First-principles data

crystal  space group  case  functional  remark  result
Cu replacing Si at the NiSi2(111)/TiN(111) coincidence interface (Si-terminated NiSi2, N-terminated TiN)  -  0.88 nm² of interface per solute atom, surface cell ratio 7:12, relative rotation 10.9°, residual TiN strain -2.8% / -2.8%  RPBE  the same calculation in r2SCAN missed its lab check; an idealized interface, with no sites tried inside the TiN; the conductor would break within itself first; the fracture surfaces are metastable  Rice-Wang change in cleavage work per impurity atom (negative when embrittling), impurity left on the NiSi2 side of the cleaved interface -0.53 eV
bare (0001)-oriented β-Si3N4 surface  -  C atom (bonded to 3 H and N; C-N 1.49 Å) of intact adsorbed Hf(NEtMe)4, adsorbate coverage of 0.67 per nm²  r²SCAN on r²SCAN+rVV10 geometries  the surface is metastable, as it has a lower form; partly dissociated, with a bond stretched by over 18%  ground-state Bader charge of C 0.26 e; Bader charge on core-ionised C, counting the hole's positive charge -0.82 e; adsorbate Bader electron gain in the core-hole state (overstates charge transfer) 0.16
monoclinic zirconium dioxide  P2_1/c  N_i center, M_tot = 0 μ_B at q = +1, M_tot = 1 μ_B at q = 0, metastable state at q = +1  DD-r²SCAN + one-dimensional multiphonon theory with HSE06 coupling  a lower electronic state was found; one charge is never the lowest (negative U); one vibration describes it poorly; from an extrapolated curve; other routes probably dominate; such values missed their lab check badly, and real capture can be far faster  direct multiphonon-emission cross section for conduction-band electron capture at room temperature, q = +1 6.1e-19 cm²
reaction CO* → C* + O* on Si-terminated Mo3Si(110) precovered with 3.0 CO per nm²  -  surface cell area 1.35 nm²  r²SCAN+rVV10//rev-vdW-DF2  not checked against measurements  reaction energy at infinite separation of the adsorbed species 0.52 eV
N_3≡Ge configuration, Ge substituting for the dangling-bond Ga, near the interface of SiO2 on the polar Al0.25Ga0.75N faces  -  in Al0.25Ga0.75N, 0.5 Å from the metal-polar Al0.25Ga0.75N(0001)/SiO2 interface (no. 1)  HISS  one site in one model; the defect moves or rebonds away from this site; includes a wider rearrangement of the stack; the same calculation in HSE06 missed its lab check  thermodynamic charge transition level ε(+2/+1) referenced to the Al0.25Ga0.75N valence band maximum 2.33 eV
tantalum hemicarbide (Ta2C)  P-3m1  O_i center, another low-energy site, O with 6 Ta and 2 C neighbors, 2.17 Å from the nearest ideal Ta lattice position  r2SCAN meta-GGA  -  shortest O-Ta interatomic distance 2.18 Å; shortest O-C interatomic distance 2.58 Å
the reaction MoCl5* → MoCl4* + Cl* on Si-terminated tetragonal MoSi2(112) precovered with 5.6 I per nm²  -  1.24 nm² cell  rev-vdW-DF2  the surface itself rearranges; the layer rearranges into a higher form than its reference, and a lower one may exist; the search may have missed a lower arrangement of the layer  dTS(Mo-Cl), breaking bond 3.80 Å; ν_imag of the transition state (magnitude, slab frozen) 17 cm^-1; net adsorbate charge at the transition state from Bader analysis -0.83 e; ZPE correction to the forward barrier 0.00 eV
SiH2ClCH3 + SiH4 → SiH3Cl + SiH3CH3 ligand-exchange transition state in the gas phase  -  singlet pathway  ωB97X-D3(BJ)  -  magnitude of the imaginary vibrational frequency 371 cm^-1; Si–Si distance (additional bond between the reactants) 2.60 Å; MBO(Si–Si) for the extra bond between the two reactants 0.35; Hirshfeld charge of the first reactant fragment 0.02 e